Calculations on Ni<sub>2</sub>YB<sub>2</sub>C (space group I4/mmm) with r²SCAN yield a net magnetization of 0.00 μB/atom.